Calculated properties

crystal & symmetry & case & theory & result \\
\hline
LiLa₂Os(100) surface & Fm3̄m, #225 & - & r2SCAN+rVV10 & surface energy 0.68 J/m² \\
LiRh₆As₄ & P6̄m2, #187 & - & r²SCAN & volume 15.1 Å³ per atom \\
Ca₃AsN & Pnma, #62 & ion: Ca, by: vacancy, directions: 1 & r2SCAN (on a learned potential's structures, which DFT didn't relax again where its forces were small, with any size correction from that potential's own relaxations) & migration barrier for Ca by vacancies 0.52 eV \\
TiPS(103) surface & Immm, #71 & - & GGA-PBE & surface energy 0.81 J/m² \\